Calculated properties

According to PBE, hexagonal GdZnIn (P63mc) has a formation energy per atom of -0.48 eV per atom.